## GaAl2Sb3, (11-20) film, about 9 Å thick ({110} on the underlying cubic axes), with P for the outermost Sb
DFT (PBEsol) results
valence band maximum below the vacuum level: 5.0 eV

## zirconium disulfide (ZrS₂) (P2₁/c), (010) slab, 12.7 Å thin film
DFT (PBEsol) results
surface formation energy: 1.1 J/m²

## zincblende cadmium selenide, (110) slab, 10.7 Å thin film
hybrid DFT (HSE06) results
electron affinity (EA): 4.0 eV
experimental value: CdSe (wurtzite, P63mc): electron affinity 4.95 eV (300 K)

## MoSeTe (R3m), sheet, 4 layers
WC results
remark: doubtful
valence band maximum below the vacuum level: 3.5 eV

## Ba₂TiSnO₆ (Fm3̄m), neutral Ba monovacancy, relative to the pure elements, supercell of 30 atoms
DFT (r2SCAN) results
remark: doubtful: it includes the strain energy of another functional's geometry
energy of formation: 9.8 eV

## potassium plumbate (K₂PbO₃) (Cmcm)
SevenNet-0 (machine-learned potential) results
maximum phonon frequency at Γ (simulation cell): 569.4 cm⁻¹

## TaNBr (P3m1)
PBE+D3(BJ) results
calculated energy gap: 0.0 eV

## PbSb2Te4 (R-3m), sheet, 2 layers
DFT (r2SCAN) results
electron affinity (EA): 4.3 eV

## Ni₃CuAl₄ (Cmmm)
EAM (force field) results
volume: 13 Å³ per atom

## Ni6CuIn3Au2 (Pmm2)
DFT (PBE) results
average DOS within approximately ±0.4 eV of the Fermi level: 0.685 states/eV per atom

## MgCdTe₂ (R3m), (112̄0) slab, 7.0 Å thin film
DFT (PBEsol) results
surface formation energy: 0.4 J/m²

## Sb₄Se₃Te₃, S replacing Te (site 3 of 3) in a sheet, substitution level 1/6
DFT (PBEsol) results
remark: doubtful
electron affinity (EA): 4.7 eV